formula; case; functional; shortest H–Ru distance between the molecule and the surface (H in the molecule, Ru in the surface) [Å]; adsorbate net charge from Bader analysis [e]
H-terminated Ru(0001) with one H atom in every fcc hollow; bis(ethylcyclopentadienyl)ruthenium adsorbed, 1.01 nm² surface unit cell; r2SCAN+rVV10; 2.82; 0.06